First-principles data

Q: What does PBE give for the (110) surface plane of hieratite (K2SiF6) (5.8 Å slab)?
A: The surface energy per unit area is 0.16 J m-2.

Q: What does PET-OMat-S (machine-learned potential) give for the rhombohedral GeTe (11-20) surface (16.9 Å slab)?
A: The surface energy per unit area is 0.28 J m-2.

Q: What does PET-OMat-S (machine-learned potential) give for the (010) surface of W2GeSi3 (Amm2) (4.6 Å film)?
A: The surface energy per unit area is 1.86 J m-2.

Task: estimate the PBEsol result for the (11-20) surface of Ti2C (R-3m) (4.6 Å film).
Answer: surface energy per unit area 3.16 J m-2

Q: What does PBE give for the (001) surface of ZrGeO4 (I41/a) (5.3 Å film)?
A: The surface energy per unit area is 0.82 J m-2.

Task: estimate the PBE result for the FeCo2 (0001) surface (P-3m1) (18.5 Å slab).
Answer: surface energy per unit area 2.25 J m-2

Q: What does PET-OMat-S (machine-learned potential) give for the pyrite-type PdSe2 (001) surface (9.3 Å slab)?
A: The surface energy per unit area is 0.21 J m-2.

Q: What does r2SCAN give for the CoNi2Si6 (100) surface (I4/mmm) (7.6 Å slab) (remark: doubtful: it includes the strain energy of another functional's geometry)?
A: The surface energy per unit area is 1.60 J m-2.